Calculated properties

When Mg4GeSiO8 (space group P3m1) (+0.8% uniaxial strain along [0001]) is calculated with rigid-ion Morse (force field), the atomic volume is 11.1 Å3/atom.